DFT results

| Formula | Symmetry | Theory | Electronic DOS in a window of about ±0.2 eV centered on the Fermi energy [states/eV per atom] |
|---|---|---|---|
| Ag6Si | C2/m | DFT (LDA) | 0.251 |